Simulation summary

Compound	Symmetry	Case	Method	Remark	Formation energy with Fermi level in mid gap [eV]	Most stable charge with Fermi level in mid gap [e]
ordered inverse spinel zinc orthostannate	P4₁22	F interstitial defect (Fᵢ), with the pure elements as reservoirs	rev-vdW-DF2 with HSE06 band edges	a lower state may be missing; the guest may have taken a host atom's site; not checked against measurements	0.43	1